Na₂AgZrF₈ in Cmmm / hybrid DFT (HSE06) / maximum magnitude of the atomic-sphere moment μ(Ag) 0.58 Bohr magnetons / maximum magnitude of the atomic-sphere moment μ(F) 0.12 Bohr magnetons
YRhZn in Pnma / DFT (r2SCAN) / electric field gradient Vzz at Y 3.20 ×10²¹ V/m² / Y quadrupolar asymmetry parameter ηQ 0.06 / electric field gradient Vzz at Rh -7.08 ×10²¹ V/m² / Rh quadrupolar asymmetry parameter ηQ 0.89 / electric field gradient Vzz at Zn -2.58 ×10²¹ V/m² / Zn quadrupolar asymmetry parameter ηQ 0.44
Cu₂ZnGa in Pmmn / DFT (r2SCAN) / N_3d(EF) of Cu in states/(eV·Cu atom) 0.078 / N_3d(EF) of Zn in states/(eV·Zn atom) 0.009 / N_4s(EF) of Ga in states/(eV·Ga atom) 0.062 / N_4p(EF) of Ga in states/(eV·Ga atom) 0.37
AgCuBr₆ in P-1 / hybrid DFT (HSE06) / theoretical minimum direct band gap 1.22 eV